Computed values

Crystal & Functional & Remark & Result \\
\hline
Bi2Se3 (0001)/MgB9N (10-11) interface & r2SCAN+rVV10 & - & work of separation W_sep 1.24 J m-2; d_min (film–substrate) 2.07 Å; interface dipole potential 0.05 eV \\
CaTiO3 (010)/PdS2 (001) interface & r2SCAN+rVV10 & - & work of separation W_sep 0.75 J m-2; d_min (film–substrate) 2.70 Å; interface dipole potential 0.52 eV \\
Sb (0001)/tetragonal GeO2 (100) interface & r2SCAN+rVV10 & this method failed a lab check: work of separation & work of separation W_sep 0.31 J m-2 \\
Fm-3m LaS(100) on F-43m GaAs(110) & r2SCAN+rVV10 & this method failed a lab check: work of separation & work of separation W_sep 1.17 J m-2 \\
I-42d AgAlS2(110) on P42/mmc PtS(112) & r2SCAN+rVV10 & - & work of separation W_sep 1.38 J m-2; d_min (film–substrate) 2.30 Å; interface dipole potential 0.05 eV \\
Al3Sc (111)/rock salt-structured KCl (001) & r2SCAN+rVV10 & this method failed a lab check: a work of adhesion's change between two substrates & work of separation W_sep 0.31 J m-2; work of adhesion (lesser of the work of separation and twice the metal surface energy) 0.31 J m-2; θc 142 deg \\
NiSb (0001)/Ti6O (0001) interface & r2SCAN+rVV10 & - & work of separation W_sep 3.65 J m-2; d_min (film–substrate) 2.33 Å; Φ(NiSb) − Φ(Ti6O) -0.14 eV \\
Hf2N2S (0001)/Bi2Se3 (0001) interface & r2SCAN+rVV10 & - & work of separation W_sep 0.31 J m-2; d_min (film–substrate) 3.11 Å; interface dipole potential 0.03 eV \\
I4/mcm Ba3TiS5(001) on Pnma SrHfO3(010) & r2SCAN+rVV10 & - & work of separation W_sep 0.95 J m-2; d_min (film–substrate) 2.43 Å; interface dipole potential 1.61 eV \\
Cr (110)/wurtzite-structured BeO (10−10) & r2SCAN+rVV10 & this method failed a lab check: a work of adhesion's change between two substrates & work of separation W_sep 1.38 J m-2; work of adhesion (lesser of the work of separation and twice the metal surface energy) 1.38 J m-2; θc 124 deg \\
Fm-3m InTe(100) on P63/mmc LiO(10-12) & r2SCAN+rVV10 & this method failed a lab check: work of separation & work of separation W_sep 0.68 J m-2 \\
P63mc MoN(10-10) on Pnma Cr3C2(001) & r2SCAN+rVV10 & - & work of separation W_sep 6.02 J m-2; d_min (film–substrate) 2.02 Å; Φ(MoN) − Φ(Cr3C2) 0.08 eV \\
LaMg3 (100)/Tb (10-10) interface & r2SCAN+rVV10 & - & work of separation W_sep 1.83 J m-2; d_min (film–substrate) 3.18 Å; Φ(LaMg3) − Φ(Tb) -0.06 eV \\
Pd5B2 (100)/PaN (110) interface & r2SCAN+rVV10 & - & work of separation W_sep 3.42 J m-2; d_min (film–substrate) 2.12 Å; Φ(Pd5B2) − Φ(PaN) 1.66 eV \\
I4/m Hf5Te4(110) on C2/m NbAs2(20-1) & r2SCAN+rVV10 & - & work of separation W_sep 1.42 J m-2; d_min (film–substrate) 2.59 Å; Φ(Hf5Te4) − Φ(NbAs2) -1.58 eV \\
BaSe (100)/InSb (100) interface & r2SCAN+rVV10 & - & work of separation W_sep 0.57 J m-2; d_min (film–substrate) 2.77 Å; interface dipole potential -1.39 eV \\
InP (111)B/rhombohedral Al2O3 (0001) interface & r2SCAN+rVV10 & - & work of separation W_sep 1.20 J m-2; d_min (film–substrate) 2.10 Å; interface dipole potential -0.20 eV \\
Pm-3m ScPd3(100) on P42/mnm MgF2(110) & r2SCAN+rVV10 & this method failed a lab check: work of separation & work of separation W_sep 0.89 J m-2 \\
YCu5 (11-21)/WSi2 (101) interface & r2SCAN+rVV10 & - & work of separation W_sep 3.26 J m-2; d_min (film–substrate) 2.28 Å; Φ(YCu5) − Φ(WSi2) -1.15 eV \\
Au(001) on NiSi2(111) (fluorite structure) & r2SCAN+rVV10 & - & work of separation W_sep 2.42 J m-2; work of adhesion (lesser of the work of separation and twice the metal surface energy) 2.42 J m-2; θc 42 deg; interfacial distance 1.93 Å \\
TiAl3 (112)/La2Hf2O7 (110) interface & r2SCAN+rVV10 & this method failed a lab check: work of separation & work of separation W_sep 0.84 J m-2 \\
BiOBr (001)/ZnSe (100) interface & r2SCAN+rVV10 & - & work of separation W_sep 0.40 J m-2; d_min (film–substrate) 2.98 Å; interface dipole potential -0.41 eV \\
GdGaO3 (100)/BaNb2O6 (010) interface & r2SCAN+rVV10 & - & work of separation W_sep 1.65 J m-2; d_min (film–substrate) 1.89 Å; interface dipole potential -0.01 eV \\
TaN (10-10) [P-6m2]/Ta2B (001) interface & r2SCAN+rVV10 & - & work of separation W_sep 4.37 J m-2; d_min (film–substrate) 2.04 Å; Φ(TaN) − Φ(Ta2B) 0.47 eV \\
TaAs2 (20-1)/WSi2 (001) interface & r2SCAN+rVV10 & - & work of separation W_sep 2.31 J m-2; d_min (film–substrate) 2.37 Å; Φ(TaAs2) − Φ(WSi2) 0.54 eV \\
P2/c InNbO4(110) on F-43m InAs(110) & r2SCAN+rVV10 & - & work of separation W_sep 0.62 J m-2; d_min (film–substrate) 2.06 Å; interface dipole potential 0.16 eV \\
BaAg5 (10-10)/ZnSiAs2 (100) interface & r2SCAN+rVV10 & this method failed a lab check: work of separation & work of separation W_sep 1.16 J m-2 \\
cubic GeTe (100)/PdSe2 (001) interface & r2SCAN+rVV10 & - & work of separation W_sep 0.53 J m-2; d_min (film–substrate) 2.96 Å; interface dipole potential -0.53 eV \\
NbGa3 (001)/PtSe2 (0001) interface & r2SCAN+rVV10 & - & work of separation W_sep 1.11 J m-2; d_min (film–substrate) 2.59 Å; Φ(NbGa3) − Φ(PtSe2) -0.54 eV \\
Al(001) on B-ended AlB2(0001) (aluminium diboride structure) & r2SCAN+rVV10 & - & work of separation W_sep 2.86 J m-2; work of adhesion (lesser of the work of separation and twice the metal surface energy) 2.39 J m-2; θc 0 deg; interfacial distance 1.85 Å \\
SiC (110) [F-43m]/BiI3 (01-12) interface & r2SCAN+rVV10 & - & work of separation W_sep 0.73 J m-2; d_min (film–substrate) 2.21 Å; interface dipole potential -0.22 eV \\
K (110)/ZrO2 (001) (tetragonal zirconia type) & r2SCAN+rVV10 & this method failed a lab check: a work of adhesion's change between two substrates & work of separation W_sep 0.59 J m-2; work of adhesion (lesser of the work of separation and twice the metal surface energy) 0.26 J m-2; θc 0 deg \\